With DFT-LDA, we obtain for Ti-doped polar orthorhombic HfO₂ (Pca2₁) with Ti on 6.25% of cation sites ((111) film at 0% biaxial strain, one quasi-random Hf30Ti2O64 cell) (remark: not checked against measurements) a computed band-gap energy (counting any defect levels) of 3.03 eV.

With HSE06 on r²SCAN+rVV10 geometries, we obtain for wz-GaN with a cation-site Y concentration of 41.7% (stress-free, one quasi-random Ga28Y20N48 cell, lowest unconstrained path found for polarization reversal in 48 formula units) a computed band-gap energy (at the transition state) of 2.71 eV.

With r²SCAN, we obtain for ZrO₂:Sc (Pca2₁, 6.25% cation-site substitution, 1.56% of O sites vacant for charge balance) ((001) film at -3% biaxial strain, one quasi-random Zr30Sc2O63 cell) (remark: not checked against measurements) a computed band-gap energy (counting any defect levels) of 3.82 eV.

With HSE06 on r²SCAN+rVV10 geometries, we obtain for Si-doped polar orthorhombic HfO₂ (Pca2₁) with Si on 6.25% of cation sites ((001) film at 0% biaxial strain, one quasi-random Hf30Si2O64 cell, uniform polarization reversal with oxygen crossing the cation planes, through Pbcm) a computed band-gap energy (at the transition state) of 5.68 eV.

With rev-vdW-DF2 with spin-orbit coupling, we obtain for a 4-layer stack of InSe in AbbA BccB CaaC AbbA stacking (sites lettered from the bottom, anions in capitals) (remark: not checked against measurements) a computed band-gap energy of 0.58 eV.

With HSE06 on r²SCAN+rVV10 geometries, we obtain for antipolar Pbca-ZrO₂ with 6.25% of the host cations replaced by yttrium and 1.56% of the oxygen sites left vacant to compensate (clamped to the polar phase's (111) plane at -1% biaxial strain, in its own lowest orientation, one quasi-random Zr30Y2O63 cell) (remark: not checked against measurements) a computed band-gap energy (counting any defect levels) of 4.87 eV.

Calculations on rutile TiO2 with 1 Al for Ti and 1 interstitial H in 8 formula units (lowest arrangement found, (110) film clamped to the lattice of IrO2, space group P1) with DFT-LDA (remark: not checked against measurements) yield a computed band-gap energy of 2.28 eV.

With r²SCAN+rVV10, we obtain for La-doped layered hexagonal Al₀.₆₇Sc₀.₃₃N (16.7% of cation sites, layers held flat) (clamped to the wurtzite phase's (0001) plane at -3% biaxial strain, one quasi-random Al24Sc16La8N48 cell) (remark: the same calculation in HSE06 missed its lab check) a computed band-gap energy (counting any defect levels) of 2.18 eV.

Calculations on HfO₂:Ba (Pca2₁, 3.12% cation-site substitution, 1.56% of O sites vacant for charge balance) (clamped to the polar phase's (001) plane at 0% biaxial strain, in its own lowest orientation, one quasi-random Hf31BaO63 cell) with HSE06 on r²SCAN+rVV10 geometries (remark: not checked against measurements) yield a computed band-gap energy (counting any defect levels) of 5.58 eV.

With HSE06 on r²SCAN+rVV10 geometries, we obtain for wz-Ga₀.₇₅Sc₀.₂₅N with a cation-site Lu concentration of 16.7% (stress-free, one quasi-random Ga28Sc12Lu8N48 cell, lowest unconstrained path found for polarization reversal in 48 formula units) a computed band-gap energy (at the transition state) of 3.05 eV.

With HSE06 on r²SCAN+rVV10 geometries, we obtain for Hf₀.₅Zr₀.₅O₂:(Sc,Ta) in the polar Pca2₁ phase, on 6.25% and 6.25% of cation sites respectively (stress-free, one quasi-random Hf14Zr14Sc2Ta2O64 cell, uniform polarization reversal through the tetragonal structure) a computed band-gap energy (at the transition state) of 5.52 eV.

With r²SCAN+rVV10, we obtain for Ga-doped layered hexagonal Al₀.₆₇Sc₀.₃₃N (8.33% of cation sites, layers held flat) (clamped to the wurtzite phase's (0001) plane at +3% biaxial strain, one quasi-random Al28Sc16Ga4N48 cell) (remark: the same calculation in HSE06 missed its lab check) a computed band-gap energy (counting any defect levels) of 1.90 eV.

With HSE06 on r²SCAN+rVV10 geometries, we obtain for Hf₀.₅Zr₀.₅O₂:Ca (Pca2₁, 3.12% cation-site substitution, 1.56% of O sites vacant for charge balance) ((111) film at +1% biaxial strain, one quasi-random Zr16Hf15CaO63 cell, uniform polarization reversal through the tetragonal structure) a computed band-gap energy (at the transition state) of 5.54 eV.

With r²SCAN+rVV10, we obtain for Mo-doped monoclinic HfO₂ (P21/c) with 6.25% of cation sites doped and charge-compensating cation vacancies on 3.12% of cation sites (stress-free, one quasi-random Hf29Mo2O64 cell) (remark: not checked against measurements) a computed band-gap energy (counting any defect levels) of 2.02 eV.

With HSE, we obtain for wz-Al₀.₇₅Sc₀.₂₅N with a cation-site Lu concentration of 12.5% (stress-free, one quasi-random Al30Sc12Lu6N48 cell) (remark: this method missed its lab check) a computed band-gap energy (counting any defect levels) of 4.54 eV.

With HSE06 on r²SCAN+rVV10 geometries, we obtain for wz-GaN with a cation-site Sc concentration of 66.7% (stress-free, one quasi-random Sc32Ga16N48 cell) (remark: this method missed its lab check) a computed band-gap energy (counting any defect levels) of 2.50 eV.

Calculations on perovskite CaTiO₃ with 4 Ti replaced by Hf in a supercell of 8 formula units (one quasi-random cell, stress-free, space group P1) with HSE06 on r²SCAN+rVV10 geometries (remark: not checked against measurements) yield a computed band-gap energy of 4.55 eV.

Calculations on Si-doped rocksalt Al₀.₆₇Sc₀.₃₃N with Si on 6.25% of cation sites and charge-compensating cation vacancies on 2.08% (stress-free, one quasi-random Al28Sc16Si3N48 cell) with HSE06 on r²SCAN+rVV10 geometries (remark: this method missed its lab check) yield a computed band-gap energy (counting any defect levels) of 2.54 eV.

With DFT-LDA, we obtain for an SnS-type monolayer of SnSe (at -2% biaxial strain, relaxed from a polar start) (remark: not checked against measurements; it has no polar well) a computed band-gap energy of 0.54 eV.

Calculations on tetragonal (P42/nmc) Hf0.5Zr0.5O2 with Ga on 12.5% of the cation sites and compensating vacancies on 3.12% of the O sites (stress-free, one quasi-random Hf14Zr14Ga4O62 cell) with HSE06 on r²SCAN+rVV10 geometries (remark: not checked against measurements; the tetragonal cell is distorted, and is tetragonal only on average) yield a computed band-gap energy (counting any defect levels) of 5.38 eV.

With DFT-LDA, we obtain for tetragonal (P42/nmc) Hf₀.₅Zr₀.₅O₂ doped with 6.25 at.% Sn (cation basis) (stress-free, one quasi-random Hf15Zr15Sn2O64 cell) (remark: not checked against measurements) a computed band-gap energy (counting any defect levels) of 4.01 eV.

Calculations on ZrO₂:(Gd,Nb) in the polar Pca2₁ phase, on 3.12% and 3.12% of cation sites respectively (stress-free, one quasi-random Zr30GdNbO64 cell) with DFT-LDA (remark: not checked against measurements; 4f levels left out) yield a computed band-gap energy (counting any defect levels) of 3.16 eV.

Calculations on Al₀.₇₅Sc₀.₂₅N (wurtzite), Zr content 6.25% of cation sites, compensating cation vacancies 2.08% of cation sites (stress-free, one quasi-random Al32Sc12Zr3N48 cell) with HSE (remark: this method missed its lab check) yield a computed band-gap energy (counting any defect levels) of 3.66 eV.

Calculations on Hf₀.₅Zr₀.₅O₂:Ba (Pca2₁, 6.25% cation-site substitution, 3.12% of O sites vacant for charge balance) ((111) film at +2% biaxial strain, one quasi-random Hf15Zr15Ba2O62 cell) with r²SCAN+rVV10 (remark: not checked against measurements; the polar phase is strongly distorted) yield a computed band-gap energy (counting any defect levels) of 4.17 eV.

Calculations on layered hexagonal (held flat) Al0.75Sc0.25N with Zn on 2.08% of the cation sites and O on 2.08% of the anion sites (stress-free, one quasi-random Al35Sc12ZnN47O cell) with GGA-PBEsol (remark: the same calculation in HSE06 missed its lab check) yield a computed band-gap energy (counting any defect levels) of 1.81 eV.

With HSE, we obtain for Al₀.₇₅Sc₀.₂₅N (wurtzite), Ti content 12.5% of cation sites, compensating cation vacancies 4.17% of cation sites (stress-free, one quasi-random Al28Sc12Ti6N48 cell) (remark: this method missed its lab check) a computed band-gap energy (counting any defect levels) of 3.38 eV.

Calculations on perovskite SrZrO3 with 2 Ca for Sr in 8 formula units (one quasi-random cell, stress-free, space group P21/m) with GGA-PBEsol (remark: not checked against measurements) yield a computed band-gap energy of 3.82 eV.

Calculations on a WSSe monolayer stacked on a WSe₂ monolayer in the AbA BaB configuration with its S-W-Se planes running upward (sites lettered from the bottom, anions in capitals, strained to a common lattice) with HSE06 on r²SCAN+rVV10 geometries (remark: not checked against measurements) yield a computed band-gap energy of 1.30 eV.

Calculations on Er-doped rutile TiO₂ with 2 Er replacing Ti and 1 O vacancy per 8 formula units (lowest arrangement found, stress-free, space group Imm2) with HSE06 on r²SCAN+rVV10 geometries (remark: not checked against measurements; 4f levels left out) yield a computed band-gap energy of 4.15 eV.

Calculations on the 180° domain wall on the (314̄0) plane in wurtzite MgTe (an IDB* with a kink every 3½ cells, whose step moves those kinks, at +3% biaxial strain across the polar axis) with HSE06 on r²SCAN+rVV10 geometries (remark: not checked against measurements; small changes of the gap are unreliable) yield a computed band-gap energy (of a single domain, on the supercell's k-mesh) of 2.95 eV, a computed band-gap energy (with the walls, on the supercell's k-mesh) of 2.92 eV, a VBM shift relative to a single domain of 0.04 eV and a ΔE_c relative to a single domain of 0.01 eV.

With r²SCAN+rVV10, we obtain for antipolar Pbca-Hf₀.₅Zr₀.₅O₂ with 3.12% of the host cations replaced by magnesium and 1.56% of the oxygen sites left vacant to compensate (clamped to the polar phase's (111) plane at +3% biaxial strain, in its own lowest orientation, one quasi-random Zr16Hf15MgO63 cell) (remark: not checked against measurements) a computed band-gap energy (counting any defect levels) of 4.20 eV.

With DFT-LDA, we obtain for P21/c HfO₂ with 3.12% of the cations replaced by Sr, charge-balanced by O vacancies at 1.56% site concentration (clamped to the polar phase's (111) plane at +3% biaxial strain, in its own lowest orientation, one quasi-random Hf31SrO63 cell) (remark: not checked against measurements) a computed band-gap energy (counting any defect levels) of 3.64 eV.